r2SCAN+rVV10 predicts that the etch step (*O)SiF3 + CF3(g) → *O• + SiF3(CF3)(g) (CF3• breaking the last Si-O back bond, from the Si side; once the site has reacted with 2 HF) on amorphous SiO2 with 4.1 F per nm² (at a site where one Si atom starts bonded to F at 1.56, F at 1.57, F at 1.57, O at 1.60 Å, 1.45 nm² cell) (remark: one patch of a glass that a learned potential made; one site of one small amorphous model; the surface is metastable, as it has a lower form) has a zero-point correction to the activation barrier from the adsorbed state of -0.01 eV, a ZPE correction to E_TS (referenced to separated reactants) of 0.02 eV and a ΔZPE of adsorption before reaction of 0.02 eV. transition-state theory on r2SCAN+rVV10 predicts that the ligand transfer Cl* + Ga(CH3)3 → CH3* + GaCl(CH3)2, which hands CH3 to a top Hf atom (originally bonded to 4 O and 3 Cl) on chlorinated monoclinic HfO2(-111), with 9.2 Cl per nm² (1.31 nm² cell) (remark: this method missed its lab check on barriers; a lower path may exist; includes the strain of a crowded layer; the saddle may be that of another motion) has a base-10 logarithm of the forward rate per unoccupied site in s⁻¹, from the gas at 1 Torr, 150 °C of -14.8, a base-10 logarithm of the forward rate per unoccupied site in s⁻¹, from the gas at 1 Torr, 250 °C of -12.3, a base-10 logarithm of the forward rate per unoccupied site in s⁻¹, from the gas at 1 Torr, 350 °C of -10.6, a log10(k/s⁻¹) from the adsorbed state at 150 °C of -8.1, a log10(k/s⁻¹) from the adsorbed state at 250 °C of -4.6 and a log10(k/s⁻¹) from the adsorbed state at 350 °C of -2.2. ωB97M-V/SMD//B3LYP-D4 gives the first transition state in the aqueous cleavage of the Si-O bond of SiF3-OSiH3 (a cluster model of SiO2) by acid hydrolysis with H3O⁺ (no further explicit waters, etchant at 1 mol/L, associative path; at this point: Si-O forms and H transfer) a Wiberg bond index of the Si–O bond to the leaving group of 0.59, an IAO net charge q(Si) of the central atom of 2.15 e, an intrinsic atomic orbital (IAO) charge of the departing oxygen of -0.82 e and a Wiberg index for the partially formed Si-O bond of 0.15. r2SCAN on HSE06 geometries gives the complex formed by a Nb-for-Zr substitution and a H interstitial defect in monoclinic zirconium dioxide (P21/c, No. 14) (charge -1, spin 1/2, about C1 symmetry, nucleus: Nb with 1 H at 1.77 Å and 7 O at 2.08 to 2.34 Å, part of the defect and with the most spin) (remark: transition-metal guests' couplings missed their lab check; much of the isotropic part may be the PAW potential's error; the PAW potential put a test molecule's isotropic part far off; the orbital term is left out, and may be large; in a test radical the isotropic part was over 25% off the all-electron value) a ⁹³Nb isotropic hyperfine coupling constant of -319 MHz. r2SCAN ΔSCF on r2SCAN+rVV10 geometries predicts that a Cl atom (bonded to Cl) of intact adsorbed Cl2 on clean GaN(10-10) surface (1.01 nm⁻² coverage) (remark: its lab check passed, but had no case like this; at best metastable, as a reacted form is lower; less sure, as electrons probably drifted into a level that the hole pulls down) has an E_B(Cl 2p3/2) (adsorbate-free surface E_vac = 0, calibrated to one experimental line) of 202.46 eV. HSE06 predicts that a Si vacancy near the interface of SiO2 on Si0.5Ge0.5(001) strained to Si (2.2 Å into the Si0.5Ge0.5 from interface 1, at a site bonded to 2 Ge + 2 Si) (remark: one site in one model) has a net spin moment of the cell at charge -1 of 1 μB, a shortest Si–Ge separation across the vacancy, charge state -1 of 2.57 Å and a max. Hirshfeld spin per atom (Si, q = -1) of 0.25 μB. HSE06-D3(BJ)//r2SCAN+rVV10 with a ωB97M-V cluster correction gives the etch step (*N)SiF3 + PF3(g) → *N(PF2) + SiF4(g) (PF3 breaking the last Si-N back bond; once the site has reacted with 2 HF) on β-phase Si3N4 (0001) surface functionalized with NH2 at 6.0 groups/nm² and NH at 6.0 groups/nm² (supercell cross-section 1.50 nm²) (remark: r2SCAN+rVV10 missed its lab check on barriers) an energy barrier from the adsorbed reactants to the transition state of 2.05 eV, a transition-state energy minus the sum of the isolated reactant energies of 1.71 eV, a ΔE‡_rev (from an intermediate) of 2.05 eV and an overall reaction barrier, taken as the greatest climb from any state to a later one on the energy profile including desorption of 2.05 eV. RPBE//r2SCAN+rVV10 gives the reaction S(g) → S(surface) on S-covered Ru(10-10) at a coverage of 2.2 S atoms/nm², starting from the clean surface (0.92 nm^2 surface supercell) (remark: r2SCAN+rVV10 missed its lab check; r2SCAN+rVV10's magnetism here may be an artefact) a mean ΔE_rxn from zero up to this coverage of -5.35 eV.